Simulation summary

DFT-PBEsol run on AlGaLa (P6_3/mmc) finished: cell parameter a = 4.338 Å, lattice parameter c = 8.758 Å, density ρ = 5.481 g cm⁻³, mean nearest-neighbour distance = 2.779 Å
DFT (r2SCAN) run on Zr2AgAuZn2 (P-6m2), at 5 GPa finished: calculated bandgap = 0.0 eV
PET-OMAD-S (machine-learned potential) run on VCu2NaSe4 (P-42m) (remark: without LO-TO splitting) finished: highest-frequency Γ mode without LO–TO splitting = 354 1/cm
DFT-PBEsol run on In2LiPtTi2 (P-6m2) finished: electronic density of states near the Fermi level (within about 0.2 eV) = 0.847 states/eV per atom, isotropic shear modulus μ (Hill approximation) = 43.38 GPa, VRH Young's modulus = 115.6 GPa, second-order elastic constant C11 = 199.5 GPa, second-order elastic constant C12 = 108.4 GPa, second-order elastic constant C13 = 62.36 GPa